Crystal, Symmetry, Case, Method, Calculated band gap [eV]
CaSi6, Cmcm, on the lattice of BaSi6, DFT-LDA, 0.0
Bi₂O₂S, I4/mmm, -, HSE06@PBE, 1.5